1. Sn3Ge3C2 (R3m, #160): PET-MAD-S 1.6 (machine-learned potential) (remark: doubtful: the cell and its end members may not have kept one structure) Sn3C5–Sn3Ge5 mixing energy (P-43m endmembers as reference) 215.7 meV atom⁻¹